Q: What does PBEsol give for H3O9P3Sc2 in P63/m (remark: doubtful)?
A: The directionally averaged hole effective mass (harmonic mean) is 7.274 m_e.

Q: What does HSE06 give for an atomically thin sheet of gallium monotelluride?
A: The computed energy gap is 2.27 eV.